First-principles data

In2Al3As4Sb [R3m]; GGA-PBEsol; volume: 26.2 Å³ per atom